PBEsol predicts that InPd2Mn (space group Fm-3m) ((001) biaxial strain, ε = -0.75%) has a lowest zone-center optical phonon frequency (negative if imaginary) of 116.1 1/cm. r2SCAN+D3(BJ) gives AlRuBiLaO6 (space group R3) (P = 6 GPa) a magnetization M of 0.10 μ_B/atom. B3LYP predicts that Al2NP (space group Pmc21) (uniaxial [010] strain of -4.5%, laterally clamped) has a calculated minimum direct energy gap of 2.381 eV. optPBE-vdW gives NO2 (space group P-1) (at 4 GPa) a lowest zone-center optical phonon frequency (negative if imaginary) of 108.4 1/cm.